## SnSO₄ [Pnma, orthorhombic]
r²SCAN+rVV10 results
ΔE_f: -1.52 eV atom⁻¹
observed: formation enthalpy -887 kJ/mol

## SrBeSbH [P3m1, trigonal]
r²SCAN+rVV10 results
bulk modulus B: 54 GPa

## BaTaO₃ [Pm3̄m, cubic]
r²SCAN+rVV10 results
net magnetization: 0.00 μ_B/atom

## BaVSi₂O₇ [Cmcm, orthorhombic]
r²SCAN+U results
calculated density: 4.07 g/cm^3
E_hull (compound itself excluded from the hull): -11 meV/atom
observed: BaVSi2O7 (suzukiite, Ama2): density 4.03 g/cm³ (from X-ray cell; natural, contains about 3.2% SrO)

## Sc₂(SeO₃)(SeO₄)(TeO₃) [P2₁/c, monoclinic], (101̄)-oriented surface
r²SCAN+rVV10 results
surface energy γ: 0.65 J m-2

## (110)-oriented Ag₂HgSiSe₄ surface [I4̄2m, tetragonal]
r2SCAN results
remark: perhaps lowered by a distortion
surface energy γ: 0.30 J m-2

## D03 Fe₃Ni
r2SCAN results
ΔE_f: -0.04 eV atom⁻¹

## Nb₅Te₈ [C2/m, monoclinic]
r²SCAN+rVV10 results
ΔE_f: -0.52 eV atom⁻¹

## Sr₂Mn₃O₈ [R3̄m, rhombohedral]
r2SCAN results
remark: the magnetic order is undecided
net magnetization: 0.00 μ_B/atom

## (101̄0)-oriented C14 Laves phase YRe₂ surface
r2SCAN results
electron work function: 3.14 eV

## (101̄4)-oriented AgInSe₂ surface [R3̄m, rhombohedral]
r2SCAN results
surface energy γ: 0.24 J m-2

## NiSnCl₆ [P3̄1c, trigonal]
r²SCAN+rVV10 results
ΔE_f: -1.20 eV atom⁻¹

## ScAsSe [Pnma, orthorhombic]
a fit to the RPA's screening (on r²SCAN's bands) results
inverse screening length μ: 1.31 Å⁻¹

## CoGe₅₃ [F4̄3m, cubic]
r2SCAN results
calculated density: 5.29 g/cm^3
E_hull (compound itself excluded from the hull): 32 meV/atom
E_coh: 3.87 eV atom⁻¹
total density of states (TDOS) at E_F: 0.04 per eV per atom

## ZnFeRhO4 [Imma], start: r²SCAN
spin-polarised G0W0 from r²SCAN (with PBEsol+U's spin-orbit coupling added) results
spin–orbit-corrected G₀W₀(r²SCAN) bandgap: 1.93 eV
energy separation between spin-up and spin-down conduction band minima from single-shot GW on r2SCAN with SOC: 0.00 eV
r2SCAN+G0W0+SOC separation between the conduction band edge and the lowest unoccupied d state: 0.00 eV

## LuSF [R3̄m, rhombohedral]
r2SCAN results
bulk modulus B: 90 GPa

## Th₇Co₃ [P6₃mc, hexagonal]
r2SCAN results
ΔE_f: -0.14 eV atom⁻¹

## Ba₁₅MgHf₄Ti₁₂O₄₈ [Cm, monoclinic]
HSE06 results
ΔE_f: -3.25 eV atom⁻¹

## LaNbO₄ [I4₁/a, tetragonal]
HSE06 results
ΔE_f: -3.27 eV atom⁻¹

## (010)-oriented BaPd₅Sn₃ surface [Cmcm, orthorhombic]
r2SCAN results
meta-GGA (r2SCAN) adsorption energy for *H: 0.08 eV

## (001)-oriented NbPdGe surface [Pnma, orthorhombic]
r²SCAN+rVV10 results
surface energy γ: 2.29 J m-2

## HfZr4C4 [P-1]
r2SCAN results
calculated density: 7.55 g/cm^3
E_hull (compound itself excluded from the hull): 1 meV/atom
E_coh: 7.60 eV atom⁻¹
total density of states (TDOS) at E_F: 0.25 per eV per atom

## BiSc₃Te₂ [R3̄m, rhombohedral]
r2SCAN results
Wulff-averaged surface energy: 0.656 J m-2
area fraction of the dominant facet family in the Wulff shape: 52 %
flatness of the equilibrium crystal habit: 1
particle elongation (Gibbs–Wulff construction): 1.19
ECS sphericity: 0.91
formation energy at a particle size of 5 nm: -1.042 eV atom⁻¹

## antiperovskite Co₃ZnN
r2SCAN results
maximum on-site magnetic moment: 1.18 Bohr magnetons
saturation magnetization: 0.81 T
absolute value of the spin polarization at E_F: 35 %
min(E_non-FM) − E_FM: 42 meV per magnetic atom

## SrAl2Te4 [I422]
HSE06+D3 results
net magnetization: 0.00 μ_B/atom

## (011̄8)-oriented ZrNb₂Fe₉ surface [R3̄m, rhombohedral]
r2SCAN results
electron work function: 3.96 eV

## rock-salt LuTe
r²SCAN+rVV10 results
calculated density: 9.35 g/cm^3
E_coh: 4.81 eV atom⁻¹
total density of states (TDOS) at E_F: 0.528 per eV per atom

## (112̄)-oriented Ta₃V₇Si₆ surface [Cm, monoclinic]
r2SCAN results
surface energy γ: 2.63 J m-2

## Ba2SeS [R-3m]
r²SCAN+rVV10 results
bulk modulus B: 43 GPa

## (131)-oriented Pd₂PtCd surface [Cmmm, orthorhombic]
r2SCAN results
surface energy γ: 1.52 J m-2

## (011̄1)-oriented LiPdCu surface [P3m1, trigonal]
r2SCAN results
surface energy γ: 1.16 J m-2

## (101̄0)-oriented TmRu₃B₂ surface [P6/mmm, hexagonal]
RPBE results
energy of nitrogen adsorption with the revised Perdew–Burke–Ernzerhof (RPBE) functional: -1.22 eV